AgCuIn2Te4 (#121) by r2SCAN+rVV10 -> atomic volume 31.5 A^3/atom
Mg8Pd9Sn8 (#216) by r2SCAN -> heat of formation -0.58 eV atom⁻¹